Crystal	Symmetry	System	Theory	Remark	Result
(010)-oriented BaCu<sub>2</sub>Si surface	Pmmn	t<sub>film</sub> = 13.1 Å	rev-vdW-DF2	-	work function 3.43 eV
PdYZn	P-62m	-	PBEsol	-	energy of formation -0.74 eV/atom
TaNb3P4	P1	neutral P vacancy (site 4 of 5), 32-atom cell, from the pure elements	r2SCAN	-	defect formation energy 4.43 eV
IrKTe<sub>2</sub>	C2/m	-	PBEsol	doubtful	hole mass (harmonic mean over directions) 1.103 m_e